DFT results

At the HSE12 level, In2PdSc(110) in C2/m, no. 12 (9.0 Å slab) shows a work function of 3.9 eV.

At the TASK level, a neutral Sn vacancy in ZrSn2O6 in P-31m (27-atom cell) shows a net spin moment of the cell of 4 μB and a largest spin moment on one atom of 0.476 μB.

According to PET-OMat-S (machine-learned potential), Bi_Pd (4-fold site) in Pd2Si in P31m, no. 157 (1 out of 18) has a substitution energy of 3.6 eV.

According to PBEsol+SOC, CuNiCoTi(110) in P4mm, no. 99 (6.3 Å slab) has a density of states within about 0.2 eV of the Fermi level of 0.880 states/eV per atom, a largest spin moment on one atom of 0.577 μB and a largest orbital moment on one atom, in size of 0.030 μB.